First-principles data

Within PBEsol on HSE06 geometries, a defect pair of W incorporated on the Hf sublattice and a Hf vacancy in hafnium zirconate (Pc, no. 7) (polar orthorhombic phase, Hf and Zr in alternate (001) planes, charge -1, spin 1/2, about C1 symmetry, nucleus: W with 7 O at 1.74 to 2.30 Å, part of the defect, 3.67 Å from the atom with the most spin) (remark: transition-metal guests' couplings missed their lab check; this charge is never the stable one; the isotropic part lacks core polarization) is found to have a b(¹⁸³W) (hyperfine tensor with A∥ = a + 2b) of -0.06 MHz.